Simulation summary

GGA-PBEsol predicts that rhombohedral cadmium metastannate (+0.8% uniaxial strain parallel to [0001]) has an average strain perpendicular to the loading direction of -0.191 %.
GGA-PBEsol predicts that Ba2LaCu3O7 (Pmmm) (+3% uniaxial strain along [001]) (remark: doubtful) has an average strain perpendicular to the loading direction of -0.634 %.
GGA-PBE predicts that AlInNSb (R3m) (-1.5% uniaxial strain parallel to [1-100]) has an average strain perpendicular to the loading direction of 0.597 %.
GGA-PBEsol predicts that TaN (P-62m) (-1.6% uniaxial strain along [0001]) has an average strain perpendicular to the loading direction of 0.355 %.
GGA-PBEsol gives SnMg4SiO8 (P3m1) (+1% uniaxial strain parallel to [0001]) an average strain perpendicular to the loading direction of -0.259 %.
GGA-PBE predicts that Co4AgCu3 (I4/mmm) (+0.8% uniaxial strain along [001]) (remark: doubtful) has an average strain perpendicular to the loading direction of -0.275 %.
PBE+D3(BJ) gives MoWS4 (P-6m2) (-1% uniaxial strain parallel to [11-20]) an average strain perpendicular to the loading direction of 0.172 %.
GGA-PBEsol predicts that Co9MoTa2 (R-3m) (+1.6% uniaxial strain parallel to [0001]) has an average strain perpendicular to the loading direction of -0.358 %.
GGA-PBE predicts that ZnHg2S2Se (P3m1) (-1% uniaxial strain parallel to [1-100]) has an average strain perpendicular to the loading direction of 0.343 %.
r²SCAN gives PbCdSeTe (R3m) (+0.8% uniaxial strain along [0001]) an average strain perpendicular to the loading direction of -0.280 %.
GGA-PBEsol gives FeLaSi (P4/nmm) (-1.5% uniaxial strain parallel to [001]) an average strain perpendicular to the loading direction of 0.232 %.
GGA-PBEsol gives CoMnLa2Si2 (P-4m2) (+3.6% uniaxial strain parallel to [110]) (remark: doubtful) an average strain perpendicular to the loading direction of -0.899 %.
GGA-PBEsol predicts that Al2GaInP4 (R3m) (+0.75% uniaxial strain parallel to [0001]) has an average strain perpendicular to the loading direction of -0.162 %.
GGA-PBE predicts that sodium iron arsenide (P4/nmm) (+1% uniaxial strain parallel to [001]) (remark: doubtful) has an average strain perpendicular to the loading direction of -0.181 %.
GGA-PBEsol predicts that CdBaAsF (P4/nmm) (+3% uniaxial strain parallel to [001]) has an average strain perpendicular to the loading direction of -0.739 %.
GGA-PBE gives Ti2Si3C5 (P3m1) (+0.8% uniaxial strain along [1-100]) an average strain perpendicular to the loading direction of -0.176 %.